Computed values

Within HSEsol, epsilon-NiIn in P6/mmm is found to have a density of states within about 0.2 eV of the Fermi level of 0.339 states/eV per atom.

YZr2N3 in P-3m1 was studied in r2SCAN, where its density of states within about 0.2 eV of the Fermi level equals 0.261 states/eV per atom.

Within LDA, Nb7Ta2 in C2/m is found to have a density of states within about 0.2 eV of the Fermi level of 1.493 states/eV per atom.

Within PBEsol, GaRu2Ge in Fm-3m is found to have a density of states within about 0.2 eV of the Fermi level of 0.570 states/eV per atom and a mean Fermi velocity of 5.054 10⁵ m/s.

Zn2PtSr in R3m was studied in TM, where its density of states within about 0.2 eV of the Fermi level equals 0.500 states/eV per atom and its mean Fermi velocity equals 5.965 10⁵ m/s.

MoWTaZr in Pm was studied in rev-vdW-DF2, where its density of states within about 0.2 eV of the Fermi level equals 1.020 states/eV per atom and its mean Fermi velocity equals 4.300 10⁵ m/s.

Within SCAN+rVV10, TaRu3 in I4/mmm (on the lattice of WRu3) is found to have a density of states within about 0.2 eV of the Fermi level of 0.915 states/eV per atom and a mean Fermi velocity of 4.960 10⁵ m/s.

Within HSE06, RuO2 in P42/mnm (+1.5% uniaxial strain along [100]) is found to have a density of states within about 0.2 eV of the Fermi level of 0.184 states/eV per atom, an energy relative to the unstrained cell of 1.023 meV/atom and a uniaxial stress, positive in tension of 2.155 GPa.

ordered Hf0.5Ti0.5Ru in Fm-3m (+1.2% biaxial strain in the (001) plane) was studied in rSCAN, where its density of states within about 0.2 eV of the Fermi level equals 0.194 states/eV per atom.

half-Heusler BiPdDy was studied in optB86b-vdW+U (remark: not the ground state), where its density of states within about 0.2 eV of the Fermi level equals 2.635 states/eV per atom, its mean Fermi velocity equals 0.492 10⁵ m/s, its spin polarisation near the Fermi level equals -94.68 % and its largest spin moment on one atom equals 4.783 μB.

Zn2CuCd in P4/mmm was studied in r2SCAN, where its density of states within about 0.2 eV of the Fermi level equals 0.183 states/eV per atom, its Drude plasma energy (mean over directions) equals 8.323 eV, its Drude plasma energy (in the basal plane) equals 8.585 eV, its Drude plasma energy (along c) equals 7.771 eV, its resistivity times mean free path, ρλ (mean over directions) equals 11.05 10⁻¹⁶ Ω m² and its resistivity times mean free path, ρλ (in the basal plane) equals 10.44 10⁻¹⁶ Ω m².

Pd2Na in Fd-3m was studied in MS-PBEl, where its density of states within about 0.2 eV of the Fermi level equals 0.482 states/eV per atom.